Simulation summary

formula, symmetry, case, theory, result
AgRu2, "P6_3/mmc, #194", -, DFT (r2SCAN), ΔHf 0.3 eV/atom
MgZn3O4, P-4m2, +3% biaxial strain in the (001) plane, PET-OMat-S (machine-learned potential), E_strain 7.258 meV atom⁻¹; mean biaxial stress (tension positive) 3.023 GPa